| compound | space group | theory | remark | ΔEf [eV atom⁻¹] |
|---|---|---|---|---|
| Co₃Ag₂ | P3m1 | PBEsol | - | 0.3 |
| Ni₃Fe | P4/nmm | PBEsol | - | 0.0 |
| SrZn₂AlSi | I4mm | SG4 | doubtful: it includes the strain energy of another functional's geometry | -0.3 |
| Sc₆Ru₅ | Immm | r2SCAN+SOC | - | -0.5 |
| Hf₈Sb₃As | Amm2 | PBEsol | - | -0.5 |
| InGaAl₆P₄As₄ | Imm2 | r2SCAN | - | -0.6 |
| CaRhIrSn2 | P4/nmm | r2SCAN | - | -0.6 |
| PtPdSe₃S | Cm | SevenNet-l3i5 (machine-learned potential) | doubtful: it includes the strain energy of another functional's geometry | -0.3 |